Computed values

[r2SCAN+rVV10 with HSE06 band edges] W2SeS3 (Pm), Re on W's site, site 1b at 0.49 0.5 1.0, in the growth that favours it most: defect formation energy ΔHD,q (q = +1, EF = EV) = 0.20 eV, defect formation energy ΔHD,q (q = 0, EF = EV) = 1.20 eV
[r2SCAN with HSE06 band edges] hexagonal zinc oxide (ZnO) (No. 186), V_Zn center, site 2b at 1/3 2/3 0.83, in the growth that favours it most (remark: further charges may be stable): defect formation energy ΔHD,q (q = +2, EF = EV) = 4.26 eV, defect formation energy ΔHD,q (q = +1, EF = EV) = 4.81 eV, defect formation energy ΔHD,q (q = 0, EF = EV) = 4.78 eV, defect formation energy ΔHD,q (q = -1, EF = EV) = 5.01 eV, defect formation energy ΔHD,q (q = -2, EF = EV) = 6.71 eV
[r2SCAN with HSE06 band edges] monoclinic calcium cadmium oxide (Ca₉CdO₁₀) (No. 12), V_Cd center, in the growth that favours it most (remark: further charges may be stable): defect formation energy ΔHD,q (q = +1, EF = EV) = 4.12 eV, defect formation energy ΔHD,q (q = -1, EF = EV) = 4.45 eV, defect formation energy ΔHD,q (q = -2, EF = EV) = 5.92 eV
[r2SCAN with HSE06 band edges] monoclinic KSi₂P₃ (No. 15), Cr_Si center, site 8f at 0.22 0.44 0.63, in the growth that favours it most (remark: further charges may be stable): defect formation energy ΔHD,q (q = +2, EF = EV) = 0.94 eV, defect formation energy ΔHD,q (q = +1, EF = EV) = 0.86 eV, defect formation energy ΔHD,q (q = 0, EF = EV) = 1.51 eV, defect formation energy ΔHD,q (q = -1, EF = EV) = 3.01 eV